crystal  space group  theory  remark  energy of formation [eV/atom]
Bi3In3SeTe5  Cm  r²SCAN+SOC  doubtful: it includes the strain energy of another functional's geometry  -0.22
GeLaNbO6  P-31c  TM  -  -2.70
Co4Mn3Si  I4/mmm  PBEsol  -  -0.23
O2SnV  R-3m  LDA  -  -1.98
Co4GaPt4  I4/mmm  r²SCAN  -  -0.20
BiInSn  Cm  OFR2  doubtful: it includes the strain energy of another functional's geometry  0.08
FePt2Ni  I4/mmm  TM  doubtful: it includes the strain energy of another functional's geometry  -0.20
Hf2NbS5Te  P3m1  r²SCAN+rVV10  -  -1.47
Ca2CO4  Pnma  r²SCAN  -  -2.53
C18H10Cl2P2  P21/c  vdW-DF3-opt2  doubtful: it includes the strain energy of another functional's geometry  0.03
O8Si2SnZn3  C2/m  SCAN  doubtful: it includes the strain energy of another functional's geometry  -2.00
Ba4Ga3Pb  Pmm2  MACE-MPA-0 (machine-learned potential)  -  -0.42
S3SnTeZr  P3m1  HSE06  doubtful: it includes the strain energy of another functional's geometry  -0.92
C2SbSnZr4  P-6m2  HSE06  doubtful: it includes the strain energy of another functional's geometry  -0.94
CoNbTa2Zr2  C2/m  RPA@r²SCAN  -  -0.08
CSe2  R-3c  MACE-MPA-0+D3(BJ) (machine-learned potential)  -  0.69
Co2NiSn2  Pmma  PET-OMat-S (machine-learned potential)  -  -0.10
CdPbSe3Sn  Imm2  HSE06  doubtful: it includes the strain energy of another functional's geometry  -0.52
Au2AlInS4  P2221  PET-MAD-S 1.6 (machine-learned potential)  -  -0.57
Cd4S5Zn  I-4m2  PBEsol  -  -0.65
YSc2Te3  P-3m1  HSE06  doubtful: it includes the strain energy of another functional's geometry  -1.32
PdTe5  C2/m  TM  -  -0.13
CoCu2Hf2IrSc2  P-4m2  r²SCAN  -  -0.47
Cu9GeIn2  P4/mmm  r²SCAN  -  0.02
O8Sr2Ti3  C2/m  r²SCAN  -  -3.42
Y2TaCo2  Immm  r²SCAN  -  -0.06
AlBi2O6Ru  R-3  WC  doubtful: it includes the strain energy of another functional's geometry  -1.59
Cu3V  Fm-3m  PET-OMat-S (machine-learned potential)  -  0.15
Ni2IrPtCu2Al2  P-4m2  PBEsol  -  -0.37
HNaTe  P21/m  HSE06  -  -0.45
Mn3Fe3PdNi  Cmcm  PBEsol  -  0.13
MgZrRhIn  F-43m  LDA  -  -0.53